| Crystal | Space group | Functional | Result |
|---|---|---|---|
| C<sub>2</sub>LaNi | Cc | DFT (r2SCAN) | magnitude of the Ni quadrupole coupling constant 6.10 MHz; highest Ni NQR frequency 3.46 MHz |
| CrZr<sub>5</sub> | P4/mmm | r2SCAN + spin-orbit coupling | orbital magnetic moment of chromium with spins along c -0.032 μB; m<sub>L</sub>(Cr) with spins along the a direction -0.032 μB |
| BCo<sub>3</sub>In | Pm-3m | DFT (r2SCAN) | bulk modulus B 182 GPa |
| AsBi<sub>2</sub>Mg<sub>4</sub>Rb | P4/mmm | DFT (r2SCAN) | r2SCAN band gap without spin-orbit coupling 0.85 eV |